TiCoAl2 [I4/mmm] by EAM (force field) (remark: doubtful: it relaxed to a cell whose proportions differ from the given one's by over 8%) -> lowest q = 0 optical phonon frequency ν_opt (minus sign if imaginary) 138.0 1/cm